r2SCAN with HSE06 band edges run on tetragonal BaTiO3 in P4mm, Ni on Ba's site, in the growth that favours it most, with chemical potentials relative to the elements of -1.31 eV for Ni and -5.78 eV for Ba (remark: the perfect host is probably unstable at 0 K; a lower state may be missing; not checked against measurements) finished: E_form at the VBM (q = -2) = 8.54 eV
r2SCAN with HSE06 band edges run on HfZrO4 in P21, W on Hf's site, an ordered alloy, in the growth that favours it most, with chemical potentials relative to the elements of 0 eV for W and -5.11 eV for Hf (remark: not checked against measurements) finished: E_form at the VBM (q = -4) = 20.26 eV, energy of defect formation with the Fermi level at the gap centre = 0.19 eV
r2SCAN with HSE06 band edges run on bixbyite scandium sesquioxide, copper atom occupying a scandium lattice site, on the 8a site with 6 O neighbours at a mean 2.12 Å, in the growth that favours it most, with chemical potentials relative to the elements of -0.47 eV for Cu and -8.01 eV for Sc (remark: not checked against measurements) finished: E_form at the VBM (q = +2) = -0.06 eV, E_form at the VBM (q = +1) = 0.47 eV, E_form at the VBM (q = 0) = 1.29 eV, E_form at the VBM (q = -1) = 3.57 eV, E_form at the VBM (q = -2) = 7.34 eV, energy of defect formation with the Fermi level at the gap centre = 0.72 eV
HSE06 run on antimonselite (diantimony triselenide), silicon atom occupying an antimony lattice site, on the 4c site with 5 Se neighbours at a mean 2.84 Å, with the pure elements as reservoirs (remark: not checked against measurements) finished: E_form at the VBM (q = -1) = 1.55 eV